{"formula": "Cs₄RhO₄", "sg": "I4/m", "case": "fluorine-for-oxygen substitution, 1 out of 16", "xc": "SevenNet-0+D3(BJ) (machine-learned potential)", "remark": "not the ground state", "energy of substitution [eV]": -2.24}
{"formula": "(010)-oriented Fe₅Si surface", "sg": "Cmmm", "case": "5.9 Å slab", "xc": "HSE06", "remark": "doubtful: it includes the strain energy of another functional's geometry", "surface energy per unit area [J/m^2]": 2.59}
{"formula": "MgMnC2O6", "sg": "R-3", "case": "S substituting for O, 1 in 18", "xc": "r2SCAN", "length of lattice vector a [Å]": 4.757, "length of lattice vector c [Å]": 15.64, "d_avg (doped site to nearest atom) [Å]": 1.702, "per-atom volume change ΔV/V0 [%]": 5.354}
{"formula": "(101)-oriented Mg₄AgGa₅ surface", "sg": "P4/mmm", "case": "11.9 Å slab", "xc": "LDA", "electronic density of states near the Fermi level (within about 0.2 eV) [states/eV per atom]": 0.323}